Task: estimate the PBEsol result for CuAsF5 (space group P21).
Answer: energy width of the frontier d-orbital band 1.28 eV, dominant hopping parameter t for the frontier d bands 0.164 eV, dimension of the network formed by the dominant hoppings t_ij 2 and variation in orbital energy among the frontier d orbitals 0.00 eV

Q: What does r²SCAN give for arsenopyrite-type RhSb2?
A: The density ρ is 8.65 g/cm^3, the energy relative to the most stable decomposition products is -35 meV/atom and the cohesion energy is 4.01 eV per atom.
As measured, it has a density of 8.867 g/cm³ (arsenopyrite, 298 K).

Q: What does r²SCAN give for FePtSb (space group F-43m)?
A: The magnetization M is 0.00 μ_B/atom.

Task: estimate the HSE06 result for LaCuSeS (space group P21/c).
Answer: calculated min. direct gap 1.64 eV

Task: estimate the r²SCAN result for Pb2O3 (space group Pcca).
Answer: heat of formation -1.03 eV per atom
In experiments on Pb2O3 (P21/c), the formation enthalpy is -491.7 kJ/mol (298 K).

Task: estimate the r²SCAN result for Lu3RhPd2Ga3 (space group P-62m).
Answer: mean atomic volume 18.4 Å3/atom

Q: What does HSE06 give for SrRe2O8 (space group I4/m)?
A: The calculated bandgap energy is 5.71 eV.

Q: What does HSE06 give for Bi4Te2O9Br2 (space group P4mm)?
A: The calculated min. direct gap is 3.42 eV.

Q: What does PBE give for TiFe2Co (space group F-43m)?
A: The heat of formation is -0.23 eV per atom.

Q: What does r²SCAN+rVV10 give for Ca2CuO2Cl2 (space group I4/mmm)?
A: The magnetization M is 0.00 μ_B/atom.

Q: What does r²SCAN give for Ca2ScInSe5 (space group P-3m1)?
A: The heat of formation is -1.72 eV per atom.

Q: What does PBE give for Ca5Pt9B2 (space group R-3m)?
A: The density ρ is 11.54 g/cm^3, the energy relative to the most stable decomposition products is 103 meV/atom, the cohesion energy is 5.25 eV per atom and the density of states at the Fermi energy is 0.31 per eV per atom.